[MS0] delafossite silver indium oxide, Ag-site Sb, site fraction 1/7: total spin magnetic moment of the cell = 1.926 Bohr magnetons
[PBEsol+D3(BJ)] As5Ga6P [P31m], neutral Ga monovacancy (site 3 of 3), supercell of 36 atoms (remark: doubtful): total spin magnetic moment of the cell = 0.202 Bohr magnetons, maximum local spin moment = 0.025 Bohr magnetons
[DFT-PBEsol] tetragonal STO, O-site N (6-fold site), site fraction 1/24: total spin magnetic moment of the cell = 1 Bohr magnetons, maximum local spin moment = 0.432 Bohr magnetons
[AK13] zirconium dioxide [P42/nmc], Zr-site Ir, site fraction 1/16: total spin magnetic moment of the cell = 1 Bohr magnetons, maximum local spin moment = 0.762 Bohr magnetons